Calculated properties

Formula & Space group & System & Functional & Remark & Result & experimental value \\
\hline
Ag$_2$Cu$_7$Sn$_2$Sb (silver copper tin antimonide) & #156 & - & LDA & - & DOS near E$_F$ (about ±0.4 eV) 0.246 states/eV per atom & - \\
rhombohedral Bi & R-3m & - & PBEsol+D3(BJ) & doubtful & DOS near E$_F$ (about ±0.4 eV) 0.207 states/eV per atom & - \\
Mo$_3$SeTe$_7$W & #6 & +2.4% biaxial strain in the (001) plane & r²SCAN+rVV10 & - & DOS near E$_F$ (about ±0.4 eV) 0.342 states/eV per atom & - \\
AsNi$_6$P$_3$Sc & #187 & -2.4% uniaxial strain along [0001] & WC & - & DOS near E$_F$ (about ±0.4 eV) 0.543 states/eV per atom; energy relative to the unstrained structure 3.748 meV per atom; axial stress under uniaxial loading (tensile positive) -3.845 GPa & - \\
NbW3S7Se & P3m1 & +2% uniaxial strain along [1-100] & PBE+D3(BJ) & - & DOS near E$_F$ (about ±0.4 eV) 0.191 states/eV per atom; energy relative to the unstrained structure 4.407 meV per atom; axial stress under uniaxial loading (tensile positive) 4.050 GPa & - \\
Mn-Fe compound MnFe$_2$ & #12 & - & LDA & - & DOS near E$_F$ (about ±0.4 eV) 1.109 states/eV per atom; maximum atom-resolved spin moment 1.833 μ_B & - \\
Mn-Fe-Ni compound MnFeNi$_6$ & #65 & - & LDA & - & DOS near E$_F$ (about ±0.4 eV) 0.992 states/eV per atom; spin polarization around the Fermi energy -12.20 %; maximum atom-resolved spin moment 3.006 μ_B & - \\
Fe7Co4Ni3 & P4/mmm & - & PBEsol & - & DOS near E$_F$ (about ±0.4 eV) 1.055 states/eV per atom; spin polarization around the Fermi energy -68.15 %; maximum atom-resolved spin moment 2.721 μ_B & - \\
Nb2Se5 & Pmm2 & - & PBE & - & DOS near E$_F$ (about ±0.4 eV) 0.498 states/eV per atom & - \\
CGe$_7$ & #156 & +1.5% shear strain between [0001] and [1-100] & GFN1-xTB (tight binding) & - & DOS near E$_F$ (about ±0.4 eV) 0.156 states/eV per atom; energy relative to the unstrained structure 0.424 meV per atom; τ 0.441 GPa & - \\
TaVN$_2$ (tantalum vanadium nitride) & #174 & +0.75% uniaxial strain along [1-100] & PBEsol & doubtful & DOS near E$_F$ (about ±0.4 eV) 0.312 states/eV per atom & - \\
Pt$_3$S$_2$Se$_6$Ta & #6 & +2% biaxial strain in the (010) plane & PBE+D3(BJ) & - & DOS near E$_F$ (about ±0.4 eV) 0.244 states/eV per atom; energy relative to the unstrained structure 5.257 meV per atom; average in-plane stress (σ$_{xx}$ + σ$_{yy}$)/2 (tensile > 0) 2.003 GPa & - \\
MoAs2 & Pa-3 & - & LAK & - & DOS near E$_F$ (about ±0.4 eV) 0.590 states/eV per atom; spin polarization around the Fermi energy 45.63 %; maximum atom-resolved spin moment 2.287 μ_B & - \\
312 MAX phase C$_2$GeTi$_3$ & - & -0.75% biaxial strain in the (0001) plane & PBEsol & - & DOS near E$_F$ (about ±0.4 eV) 0.305 states/eV per atom; energy relative to the unstrained structure 1.846 meV per atom; average in-plane stress (σ$_{xx}$ + σ$_{yy}$)/2 (tensile > 0) -3.248 GPa & - \\
orthorhombic lanthanum manganite & - & +0.8% biaxial strain in the (001) plane & PBEsol & - & DOS near E$_F$ (about ±0.4 eV) 0.221 states/eV per atom; spin polarization around the Fermi energy 6.76 %; maximum atom-resolved spin moment 3.170 μ_B; energy relative to the unstrained structure 0.744 meV per atom; average in-plane stress (σ$_{xx}$ + σ$_{yy}$)/2 (tensile > 0) 1.520 GPa & unstrained LaMnO3 (perovskite, Pnma): ordered moment = 3.9 μB (for Mn) \\
W (tungsten) & #139 & - & r2SCAN & - & DOS near E$_F$ (about ±0.4 eV) 0.591 states/eV per atom & - \\